| formula | system | theory | remark | adsorption energy before reaction (negative if bound) [eV] | net reaction energy including product desorption, from separated reactants to separated products [eV] | reaction energy from separated reactants to adsorbed products, before desorption [eV] | energy required to desorb the gaseous product [eV] |
|---|---|---|---|---|---|---|---|
| α-cristobalite SiO₂(101) surface with a single-silanol density of 4.9 nm⁻² | reaction O-Fe(C5H5)* + H2 → O-FeH* + CpH (co-reactant's ligand exchange; following O-H* + FeCp2 → O-Fe(C5H5)* + CpH; the grafted Fe is bonded to one O and one OH of the surface), 1.63 nm² cell | r2SCAN+rVV10 | not checked against measurements | -0.06 | 1.32 | 0.24 | 1.09 |
| Ge(100)-(2×1), with one H on each dimer atom | reaction Ge-H* + Hf(NEtMe)4 → Ge-NEtMe* + HfH(NEtMe)3 (ligand's swap with surface hydrogen), 1.28 nm² cell | HSE06-D3(BJ)//r2SCAN+rVV10 | not checked against measurements | -1.05 | 0.71 | -0.33 | 1.04 |